At the r²SCAN level, an O atom (bonded to 3 In and 1 Zn; 3.53 Å from the defect) at an O vacancy (charge 0; the missing O was bonded to 1 Ga and 2 Zn; nearest metals Ga at 1.4 Å, Zn at 1.8 Å, Ga at 2.9 Å, Zn at 3.1 Å and Ga at 3.8 Å) in amorphous InGaZnO4 of low density (5.53 g/cm³) (remark: such values missed their lab check; a learned potential made the glass) shows a quadrupole coupling C_Q of ¹⁷O of -2.22 MHz and a field-gradient asymmetry η of 0.78.